With r²SCAN+rVV10, we obtain for polar Pca2₁ HfO2 containing Sr on 3.12% of cation sites together with compensating O-site vacancies on 1.56% of O sites (film orientation (001), +2% biaxial strain, Hf31SrO63 simulation cell, one quasi-random structure) an effective coordination number of strontium of 6.3, a mean bond length at Sr sites of 2.457 Å, an effective coordination number of hafnium of 6.5, a mean bond length at Hf sites of 2.139 Å, an effective coordination number of oxygen of 3.3 and a mean bond length at O sites of 2.141 Å.

Calculations on Sr-doped m-ZrO2 (P21/c), 3.12 cat% Sr, with 1.56% compensating O vacancies (in-plane cell vectors of the polar phase's (001) plane scaled by +3% biaxial strain, own orientation of lowest energy, one special quasi-random Zr31SrO63 cell) with r²SCAN+rVV10 yield an effective coordination number of strontium of 5.7, a mean bond length at Sr sites of 2.402 Å, an effective coordination number of zirconium of 6.5, a mean bond length at Zr sites of 2.143 Å, an effective coordination number of oxygen of 3.4 and a mean bond length at O sites of 2.148 Å.

With r²SCAN+rVV10, we obtain for Ba-doped SrTiO3 perovskite (1 Ba replacing Sr per 4 f.u.) ((001) film at -3% biaxial strain, space group Cmm2) (remark: not checked against measurements; for one orientation of the dopants) a Sr effective coordination number of 11.2, a max. Sr displacement from ideal site of 0.15 Å, an average distance from Ti to its bonded neighbors of 1.913 Å, a shortest Ti bond length of 1.831 Å, a Ti effective coordination number of 5.4 and a max. Ti displacement from ideal site of 0.21 Å.

Calculations on polar Pca2₁ Hf0.5Zr0.5O2 containing Sr on 3.12% of cation sites together with compensating O-site vacancies on 1.56% of O sites (film orientation (001), -1% biaxial strain, Zr16Hf15SrO63 simulation cell, one quasi-random structure) with r²SCAN+rVV10 yield an effective coordination number of strontium of 6.3, a mean bond length at Sr sites of 2.433 Å, an effective coordination number of hafnium of 6.7, a mean bond length at Hf sites of 2.121 Å, an effective coordination number of zirconium of 6.6 and a mean bond length at Zr sites of 2.136 Å.

Calculations on strontium-doped tetragonal Hf0.5Zr0.5O2 (space group P42/nmc) with Sr on 6.25% of its cation sites and compensating vacancies on 3.12% of its O sites (in-plane cell vectors of the polar phase's (111) plane scaled by -2% biaxial strain, own orientation of lowest energy, one special quasi-random Hf15Zr15Sr2O62 cell) with r²SCAN+rVV10 (remark: the tetragonal cell is distorted, and is tetragonal only on average) yield an effective coordination number of strontium of 6.8, a mean bond length at Sr sites of 2.468 Å, an effective coordination number of hafnium of 6.5, a mean bond length at Hf sites of 2.117 Å, an effective coordination number of zirconium of 6.7 and a mean bond length at Zr sites of 2.148 Å.